Computed values

Calculations on InAsSe (Pnma) (temperature: 600, bands: hse06, doping: 19) with r2SCAN's bands fitted to HSE06's (with spin-orbit coupling) yield a band gap of the bands used, in HSE06 with spin-orbit coupling, negative for an overlap of 1.22 eV.
With r2SCAN's bands fitted to HSE06's (with spin-orbit coupling), we obtain for CdS (P6222) a band gap of the bands used, in HSE06 with spin-orbit coupling, negative for an overlap of 1.62 eV.
Calculations on ZnAg₂GeTe₄ (I-4) (temperature: 600, bands: hse06, doping: 20) with r2SCAN's bands fitted to HSE06's (with spin-orbit coupling) yield a band gap of the bands used, in HSE06 with spin-orbit coupling, negative for an overlap of 0.68 eV.
Calculations on In6Se7 (P21/m) (temperature: 600, bands: hse06, doping: 19) with r2SCAN's bands fitted to HSE06's (with spin-orbit coupling) yield a band gap of the bands used, in HSE06 with spin-orbit coupling, negative for an overlap of 0.30 eV.
Calculations on BiSb₃Te₆ (R3m) (temperature: 300, bands: hse06, doping: 19) with r2SCAN's bands fitted to HSE06's (with spin-orbit coupling) yield a band gap of the bands used, in HSE06 with spin-orbit coupling, negative for an overlap of 0.12 eV.